DFT-HSE06 run on Al₂VO₄ in I4̄2d, #122 finished: calculated least direct gap = 2.45 eV, density = 4.20 g/cm³, energy above competing phases = 17 meV/atom